{"compound": "LaNi3PtB", "space_group": "P6/mmm, No. 191", "method": "r2SCAN meta-GGA", "B0 [GPa]": 167}
{"compound": "CrMn6Ge6", "space_group": "P6/mmm, No. 191", "method": "r2SCAN meta-GGA", "formation energy from the elements [eV per atom]": -0.1}